When intermetallic Ni5Al3 in Cmmm, #65 (stoichiometric, a < b) is calculated with RPBE + transition-state theory with r2SCAN vibrations (remark: the same calculation in r2SCAN missed its lab check on diffusion in compounds; a lower path may exist), the E_a of Ni net-transport diffusivity (not tracer) at 300 °C, ∥ c is 2.64 eV, the log₁₀ of the c-axis Ni diffusivity for net mass transport (not the tracer diffusivity) in cm²/s at 100 °C is -36.6, the log₁₀ of the c-axis Ni diffusivity for net mass transport (not the tracer diffusivity) in cm²/s at 300 °C is -24.3 and the log₁₀ of the c-axis Ni diffusivity for net mass transport (not the tracer diffusivity) in cm²/s at 400 °C is -20.8. We ran r2SCAN + transition-state theory with r2SCAN vibrations on intermetallic Ni2Al3 in P-3m1, #164 (no deviation from stoichiometry) (remark: this method missed its lab check on diffusion in compounds; leaves out a mechanism that could be faster; a lower path may exist) and found that its Arrhenius activation energy of the basal-plane mass-transport diffusion coefficient of Ni (not the tracer coefficient) at 300 °C is 3.24 eV, its log10[D_Ni (cm² s⁻¹)] for net mass transport, not tracer diffusion, at 100 °C, ⊥ c is -44.2, its log10[D_Ni (cm² s⁻¹)] for net mass transport, not tracer diffusion, at 300 °C, ⊥ c is -28.9, its log10[D_Ni (cm² s⁻¹)] for net mass transport, not tracer diffusion, at 400 °C, ⊥ c is -24.6, its basal-plane Arrhenius prefactor of the net-transport diffusivity of Ni, not tracer is 0.4 cm²/s and its V_a of basal-plane D_Ni (net-transport diffusivity, not tracer) is -0.01 atomic volumes. When Al3Ni in Pnma (0.2 at.% excess Ni) is calculated with r2SCAN + transition-state theory with r2SCAN vibrations (remark: this method missed its lab check on diffusion in compounds; leaves out a mechanism that could be faster; a lower path may exist), the diffusion activation energy Q of Ni along [100] for net transport, not tracer diffusion, at 300 °C is 1.73 eV, the log10 of the mass-transport (non-tracer) diffusion coefficient of Ni along the a axis in cm²/s at 100 °C is -26.2, the log10 of the mass-transport (non-tracer) diffusion coefficient of Ni along the a axis in cm²/s at 300 °C is -18.1, the log10 of the mass-transport (non-tracer) diffusion coefficient of Ni along the a axis in cm²/s at 400 °C is -15.8, the frequency factor D_0 for net Ni transport along a (not the tracer value) is 0.001 cm²/s and the activation volume for net-transport (non-tracer) diffusion of Ni along the a axis is 0.06 atomic volumes. We ran PBEsol + transition-state theory with r2SCAN vibrations on trinickel silicide in Pm-3m, #221 (0.2 at.% Si-rich) (remark: the same calculation in r2SCAN missed its lab check on diffusion in compounds) and found that its Arrhenius activation energy of the Ni net-transport diffusion coefficient (not the tracer one) at 300 °C is 2.34 eV, its log₁₀ of the Ni diffusivity for net mass transport (not the tracer diffusivity) in cm²/s at 100 °C is -33.3, its log₁₀ of the Ni diffusivity for net mass transport (not the tracer diffusivity) in cm²/s at 300 °C is -22.6 and its log₁₀ of the Ni diffusivity for net mass transport (not the tracer diffusivity) in cm²/s at 400 °C is -19.5. We ran PBEsol + transition-state theory with r2SCAN vibrations on nickel monoaluminide in Pm-3m, #221 (0.2 at.% Ni-rich) (remark: the same calculation in r2SCAN missed its lab check on diffusion in compounds; a lower path may exist) and found that its Arrhenius activation energy of the Ni net-transport diffusion coefficient (not the tracer one) at 300 °C is 2.91 eV, its log₁₀ of the Ni diffusivity for net mass transport (not the tracer diffusivity) in cm²/s at 100 °C is -43.1, its log₁₀ of the Ni diffusivity for net mass transport (not the tracer diffusivity) in cm²/s at 300 °C is -29.6 and its log₁₀ of the Ni diffusivity for net mass transport (not the tracer diffusivity) in cm²/s at 400 °C is -25.7. When NiSi in Pnma (0.2 at.% excess Si) is calculated with r2SCAN + transition-state theory with r2SCAN vibrations (remark: this method missed its lab check on diffusion in compounds; a lower path may exist), the diffusion activation energy Q of Ni along [100] for net transport, not tracer diffusion, at 300 °C is 2.24 eV, the log10 of the mass-transport (non-tracer) diffusion coefficient of Ni along the a axis in cm²/s at 100 °C is -34.4, the log10 of the mass-transport (non-tracer) diffusion coefficient of Ni along the a axis in cm²/s at 300 °C is -23.7, the log10 of the mass-transport (non-tracer) diffusion coefficient of Ni along the a axis in cm²/s at 400 °C is -20.8, the frequency factor D_0 for net Ni transport along a (not the tracer value) is 9e-05 cm²/s and the activation volume for net-transport (non-tracer) diffusion of Ni along the a axis is 0.42 atomic volumes.